Calculated properties

Q: What does r2SCAN meta-GGA give for hexagonal YTi₂Al₆ (space group P6/mmm, No. 191)?
A: The density ρ is 3.650 g/cm3, the mean nearest-neighbour distance is 2.640 angstrom, the a is 7.658 angstrom, the lattice constant c is 3.104 angstrom and the mean bond length between the Ti site and its 14 nearest neighbours is 2.989 angstrom.

Q: What does r2SCAN meta-GGA give for orthorhombic LuZr₃ (space group Pmm2, No. 25)?
A: The density ρ is 7.596 g/cm3, the mean nearest-neighbour distance is 3.199 angstrom, the a is 3.300 angstrom, the b-axis lattice constant is 5.173 angstrom, the lattice constant c is 5.744 angstrom and the mean bond length between the Lu site and its 12 nearest neighbours is 3.271 angstrom.